- Cl interstitial in amorphous In-Ga-Zn-O (In:Ga:Zn = 10:1:1), mean over sites: DD-PBE0 (remark: a learned potential made the glass; not checked against measurements; a lower hop is often missed; one hop doesn't show how mobile it is) lowest single-hop migration barrier of Cl, charge -1 1.89 eV
- H interstitial in amorphous In-Sn-Zn-O (In:Sn:Zn = 1:1:1), mean over sites: DD-PBE0 (remark: a learned potential made the glass; not checked against measurements; in r2SCAN it would probably ionise first at some sites; a larger cell would probably lower r2SCAN's barrier at some sites) minimum single-hop migration barrier of H among metal sites, q = -1 1.01 eV
- H_i in a-In-W-O (In:W = 5:1), mean over sites: HSE06 (relaxed in HSE06) (remark: a learned potential made the glass; not checked against measurements) minimum activation energy for a single proton jump to another O, charge state +1 0.80 eV
- chlorine-on-oxygen substitutional defect in amorphous indium-gallium-zinc oxide (In:Ga:Zn molar ratio of 3:2:1), mean over sites: DD-PBE0 (remark: a learned potential made the glass; not checked against measurements; a lower hop is often missed; one hop doesn't show how mobile it is; the sites that gave a value needn't be typical) lowest single-hop migration barrier of Cl, charge +1 1.81 eV